According to HSE06, C on N's site with added H near the interface of Si3N4 on the polar faces of GaN (Ga-face GaN(0001)/Si3N4, interface no. 1, 1.4 Å on the GaN side) (remark: one site in one model; its depth differs with its charge; not checked against measurements) has a binding energy (positive if bound) relative to a free H atom (charge 0 before and after) of 4.37 eV, a binding energy (positive if bound) relative to a free H atom (Fermi level at the VBM of GaN) of 4.03 eV, a binding energy (positive if bound) relative to a free H atom (Fermi level at mid-gap of GaN) of 3.79 eV and a binding energy (positive if bound) relative to a free H atom (Fermi level at the CBM of GaN) of 2.19 eV.
At the r²SCAN level, B_C–H complex near the SiO2/4H-SiC(11-20) interface (depth 2.2 Å in 4H-SiC, interface 1) (remark: one site in one model; includes a wider rearrangement of the stack; not checked against measurements) shows a binding energy (positive if bound) relative to a free H atom (charge +1 before and after) of 2.41 eV, a binding energy (positive if bound) relative to a free H atom (charge 0 before and after) of 3.14 eV and a binding energy (positive if bound) relative to a free H atom (Fermi level at the VBM of 4H-SiC) of 2.41 eV.